First-principles data

- InGaZnO4 (amorphous), Ga atom (neighbours O at 1.84, 1.84 and 1.88 Å; nearest metal Zn at 2.93 Å; 1.91 Å from the defect) with the most spin in its sphere at an O vacancy (charge +1; the missing O was bonded to 1 In, 1 Ga and 2 Zn; nearest metals Ga at 1.9 Å, Zn at 2.3 Å, In at 2.4 Å, Zn at 2.4 Å and In at 3.6 Å): HSE06 on r2SCAN geometries (remark: a learned potential made the glass; it may ionize in a larger cell; this form is never the stable one in HSE06) net s spin on the atom (in its PAW sphere) 0.127 electrons, net p spin on the atom (in its PAW sphere) 0.113 electrons, net d spin on the atom (in its PAW sphere) 0.006 electrons